| formula | symmetry | theory | result |
|---|---|---|---|
| TiNi5Sb | P4/mmm | r²SCAN | states at Fermi level with spin-orbit coupling 0.64 per eV per atom |
| NbCuAuZn | P4mm | r²SCAN | states at Fermi level with spin-orbit coupling 0.65 per eV per atom |
| K3 Np1 S6 Sn2 | C2/m, monoclinic | r2SCAN+rVV10 | states at Fermi level with spin-orbit coupling 0.28 per eV per atom |
| Ba1 Cu1 Pt4 Sn2 | R3̄m, rhombohedral | r²SCAN | states at Fermi level with spin-orbit coupling 0.43 per eV per atom |
| S1 Sb2 Te3 Y6 | C2/m, monoclinic | r2SCAN+rVV10 | states at Fermi level with spin-orbit coupling 0.30 per eV per atom |
| Mn1 O6 Os1 Pb1 | P3̄1c, trigonal | r2SCAN+U | states at Fermi level with spin-orbit coupling 0.22 per eV per atom |
| Ba2 Ir3 Sn4 Zn1 | P4̄m2, tetragonal | r²SCAN | states at Fermi level with spin-orbit coupling 0.68 per eV per atom |
| Fe3 Ni12 Pt1 | P4/mmm, tetragonal | r²SCAN | states at Fermi level with spin-orbit coupling 0.76 per eV per atom; cohesive energy with spin-orbit coupling 4.72 eV/atom |
| Ta3 Zn4 | I4/mmm, tetragonal | r²SCAN | states at Fermi level with spin-orbit coupling 0.40 per eV per atom; cohesive energy with spin-orbit coupling 4.10 eV/atom |
| Ga6 Ta1 V5 | P2/m, monoclinic | r²SCAN | states at Fermi level with spin-orbit coupling 0.49 per eV per atom |
| BiScNbO6 | P42nm | r²SCAN | states at Fermi level with spin-orbit coupling 0.18 per eV per atom |
| S5 Sn1 Y5 | C2/m, monoclinic | r2SCAN+rVV10 | states at Fermi level with spin-orbit coupling 0.19 per eV per atom |
| Ce1 Ir2 P2 Th1 | P3̄m1, trigonal | r²SCAN | states at Fermi level with spin-orbit coupling 0.64 per eV per atom |
| Au1 Cr1 Pd4 | C2/m, monoclinic | r²SCAN | states at Fermi level with spin-orbit coupling 0.96 per eV per atom |
| Pd2 Rh1 Te6 | P3̄1m, trigonal | r2SCAN+rVV10 | states at Fermi level with spin-orbit coupling 0.32 per eV per atom |
| Ag3 Te2 | Ibam, orthorhombic | r²SCAN | states at Fermi level with spin-orbit coupling 0.38 per eV per atom |
| Pd5TlP | P4/mmm | r²SCAN | states at Fermi level with spin-orbit coupling 0.15 per eV per atom |
| Sc2AuZn3 | Pmm2 | r²SCAN | states at Fermi level with spin-orbit coupling 0.49 per eV per atom |
| Pd2BiAs | P21/c | r²SCAN | states at Fermi level with spin-orbit coupling 0.44 per eV per atom |
| Ba2Ag3AuBi4 | P-4m2 | r2SCAN+rVV10 | states at Fermi level with spin-orbit coupling 0.34 per eV per atom |
| Mg1 Pt5 Ta4 | P4/mmm, tetragonal | r²SCAN | states at Fermi level with spin-orbit coupling 0.40 per eV per atom; cohesive energy with spin-orbit coupling 6.47 eV/atom |
| Mn4Pd7Pt | P-1 | r²SCAN | states at Fermi level with spin-orbit coupling 0.42 per eV per atom |
| Ga3 In3 Sn1 | P6₃/m, hexagonal | r²SCAN | states at Fermi level with spin-orbit coupling 0.44 per eV per atom |
| Ba1 Bi4 In1 | F4̄3m, cubic | r2SCAN+rVV10 | states at Fermi level with spin-orbit coupling 0.41 per eV per atom |
| Ga4 Ir3 Rh1 | P4/mmm, tetragonal | r²SCAN | states at Fermi level with spin-orbit coupling 0.34 per eV per atom |
| Co1 Ir1 Ni1 | Cmcm, orthorhombic | r²SCAN | states at Fermi level with spin-orbit coupling 1.02 per eV per atom; cohesive energy with spin-orbit coupling 5.15 eV/atom |
| LaPdPtGa2 | P4/nmm | r²SCAN | states at Fermi level with spin-orbit coupling 0.58 per eV per atom |
| La2Ta3Ge4 | P21/c | r²SCAN | states at Fermi level with spin-orbit coupling 0.52 per eV per atom |
| NiTe5 | Cmmm | r2SCAN+rVV10 | states at Fermi level with spin-orbit coupling 0.40 per eV per atom |
| Cr1 Hf1 Te4 | P2/m, monoclinic | r2SCAN+rVV10 | states at Fermi level with spin-orbit coupling 0.33 per eV per atom |
| SrLaAuSi3 | Fmmm | r²SCAN | states at Fermi level with spin-orbit coupling 0.43 per eV per atom |
| Ba1 Ge1 Ir1 Zn2 | P4/mmm, tetragonal | r²SCAN | states at Fermi level with spin-orbit coupling 0.57 per eV per atom |